First-principles data

Within r²SCAN molecular dynamics, the recoil ejection of SiF3 from the surface of Si(100)(2×1) with H–Si–Si–H dimers after taking up 3.4 × 10¹⁴ HF/cm² (one run with SiF3 recoiling as a unit at an initial 4.776 eV along the outward normal, bound to the surface by 1 Si–Si bond, its Si starting 1.08 Å below the uppermost atom, 1.18 nm² supercell at 0 K) is found to have a SiF3 kinetic energy perpendicular to the surface at 16.3 fs of 4.03 eV, a SiF3 kinetic energy perpendicular to the surface at 34.3 fs of 2.91 eV, a SiF3 kinetic energy perpendicular to the surface at 55.3 fs of 1.85 eV, a SiF3 kinetic energy perpendicular to the surface at 85.3 fs of 0.83 eV and a SiF3 kinetic energy perpendicular to the surface at 134.8 fs of 0.21 eV. Within LAK on r²SCAN geometries, an O atom (bonded to 3 In and 1 Ga; 3.87 Å from the defect) at interstitial H (charge -1; as H on metal; nearest metals In at 1.9 Å, In at 2.0 Å, In at 2.2 Å, Zn at 2.9 Å and Ga at 3.2 Å) in In-Ga-Zn oxide (amorphous, 2:2:1 metal atomic ratio) (remark: such values missed their lab check; a learned potential made the glass; usually not the lowest form at this charge) is found to have a ¹⁷O C_Q of -2.93 MHz. an isolated pair of neutral Mn and Zr atoms (lowest electronic state found, spin-unrestricted) was studied in scalar-relativistic LDA (remark: unlike r2SCAN's), where its net number of unpaired electrons at 0.3 Å equals 1. Within r2SCAN, the Fe(i) defect in low quartz (silicon(IV) oxide) (spin state with total moment 4 μB for defect charge 0 and 3 μB for defect charge -1) (remark: the spin is unsure; one vibration describes it poorly; such values missed their lab check) is found to have a dimensionless Huang–Rhys coupling constant S for the defect relaxing in charge state 0 from its charge -1 geometry of 42, an effective vibrational energy ħΩ of the charge 0 state along the 0/-1 configuration coordinate of 31 meV, a dimensionless Huang–Rhys coupling constant S for the defect relaxing in charge state -1 from its charge 0 geometry of 26, an effective vibrational energy ħΩ of the charge -1 state along the 0/-1 configuration coordinate of 33 meV and a FWHM at 0 K of the luminescence from hole capture by a centre of charge -1 of 0.51 eV. An O atom (bonded to 1 Ga and 3 Zn; 3.33 Å from the defect) at an O vacancy holding one H (charge -1; as H on metal; the missing O was bonded to 4 Zn; nearest metals Zn at 1.5 Å, Zn at 1.7 Å, In at 2.1 Å, Zn at 2.7 Å and Zn at 3.3 Å) in amorphous In-Ga-Zn oxide (In:Ga:Zn = 1:1:4) was studied in r2SCAN (remark: such values missed their lab check; a learned potential made the glass; it may ionize in a larger cell; metals trap two of the electrons, and in HSE06 such forms are almost never as stable as charge +1), where its ¹⁷O C_Q equals 2.85 MHz and its EFG tensor asymmetry equals 0.52. Within rev-vdW-DF2, SiBr3Cl adsorbed on Si-terminated C54-TiSi2(111) (remark: this method missed its lab check on binding energies) is found to have an adsorption free energy in the harmonic approximation at 200 °C and 10 Pa of 0.84 eV, an adsorption free energy in the harmonic approximation at 300 °C and 10 Pa of 1.10 eV and an adsorption free energy in the harmonic approximation at 400 °C and 10 Pa of 1.35 eV. Within ωB97M-V//ωB97X-D3(BJ), the gas-phase dissociation SbCl2(NMe2)⁻ → SbCl(NMe2) + Cl⁻ (remark: not checked against measurements) is found to have a 0 K dissociation energy of 1.38 eV. A Si dangling bond (backed by two Si and one Ge, a centre of the Pb family) near the interface of SiO2/Si0.75Ge0.25(001) strained to Si (0.9 Å into the Si0.75Ge0.25 from interface 1, total charge -1, reaction: Si-H + H in a bond of the channel → bare Si + H2) was studied in HISS + transition-state theory with a kT/h prefactor (remark: one path at one site in one model; the bonds that change differ from those named; the products have a lower arrangement; the same calculation in HSE06 missed its lab check), where its log10(k_reverse [s⁻¹]) at 125 °C, incl. ZPE equals 2.6 and its log10(k_reverse [s⁻¹]) at 400 °C, incl. ZPE equals 7.1. Within HSE06 on r²SCAN geometries, an In atom (bonded to 5 O and 1 H; to 5 O without the defect; 1.92 Å from the defect) at interstitial H (charge -1; as H on metal; nearest metals In at 1.8 Å, In at 1.9 Å, Ga at 2.8 Å, Ga at 3.2 Å and In at 3.5 Å) in amorphous In-Ga oxide (In:Ga = 3:1) (remark: such values missed their lab check, which had only other elements; a learned potential made the glass; usually not the lowest form at this charge) is found to have a C_Q (e²qQ/h) of ¹¹⁵In of 317 MHz. the gas-phase dissociative ionization e⁻ + 2-C4F8 → CF3CFCFCF2⁺ + F + 2 e⁻ (parent molecule: (E)-octafluoro-2-butene) was studied in ωB97M-V//ωB97X-D3(BJ), where its thermochemical threshold at 0 K equals 13.21 eV. Within rev-vdW-DF2, the band of the N-H stretch of weakly hydrogen-bonded NH bonded to Hf and Si (one mode per cell) at the reacting site after the step N-H* + Hf(NMe2)4 → N-Hf(NMe2)3* + HNMe2 on β-Si3N4(0001) with 6.0 NH2 and 6.0 NH per nm² (1.5 nm² cell) (remark: not checked against measurements; the product may have lower forms) is found to have an IR intensity per cell with the field normal to the surface of 5.0 km/mol. SiC (polytype 3C, space group F-43m, dopant In, C-site dopant occupancy 6.25%, concentration 3.0×10²¹ cm⁻³) (periodic dopants in charge state q = 0, undoped lattice parameters from r2SCAN, w/o SOC) was studied in TASK on r²SCAN geometries (remark: not checked against measurements), where its calculated host bandgap before doping equals 1.990 eV. titanium(III) nitride (space group Fm-3m) (stretched along [111] with all other stress components relaxed to a constant 8 GPa hydrostatic pressure, stress and strain in excess of their hydrostatic values) was studied in r2SCAN, where its d(Ti–N) of the most stretched bond at tensile strain ε = 0% equals 2.098 angstrom, its d(Ti–N) of the most stretched bond at tensile strain ε = 1% equals 2.101 angstrom, its d(Ti–N) of the most stretched bond at tensile strain ε = 2.5% equals 2.107 angstrom, its d(Ti–N) of the most stretched bond at tensile strain ε = 5% equals 2.117 angstrom, its d(Ti–N) of the most stretched bond at tensile strain ε = 7.5% equals 2.128 angstrom and its d(Ti–N) of the most stretched bond at tensile strain ε = 10% equals 2.141 angstrom. An O atom (bonded to 1 In, 1 Ga and 1 Zn at 1.88 to 2.10 Å) in In-Ga-Zn oxide (amorphous, 1:3:2 metal atomic ratio) (defect-free, melt-quenched sample 2) was studied in HSE06 on r²SCAN geometries (remark: such values missed their lab check; a learned potential made the glass), where its ¹⁷O C_Q equals 5.42 MHz. Within HSE06, a Si dangling bond (backed by two Si and one O) near the interface of Hf0.5Zr0.5O2/SiO2 on Si(001) (0.6 Å into the Si from interface 1, the upper (001) face of Si against SiO2, total charge 0, reaction: Si• + H2 → Si-H + H) (remark: one path at one site in one model; the released atom ends up bonded, not free; this method missed its lab check) is found to have a forward activation energy of 0.87 eV, a reverse reaction barrier of 0.73 eV and an energy change of the reaction (products minus reactants) of 0.14 eV. One H2 molecule in amorphous carbon-doped silicon oxide (SiCOH) with a methyl/Si molar ratio of one third (represented by Si30C10O55H30) (guest in the most stable position of one cell, its centre 2.37 Å from the nearest atom of the empty glass, nearest guest–host pair H–H at 2.55 Å) was studied in PBE0-D3(BJ) on r²SCAN+rVV10 geometries (remark: not checked against measurements; the glass is a bond-switching model), where its insertion energy (from the gas phase, negative when bound) equals -0.13 eV.